{"compound": "triclinic Ni2Cu2Fe2Pd", "space_group": "P-1", "method": "DFT-HSE06", "remark": "doubtful: it includes the strain energy of another functional's geometry", "mixing energy relative to PdCu4Ni2 and PdFe4Ni2 in the P-1 structure [meV per atom]": -51.16}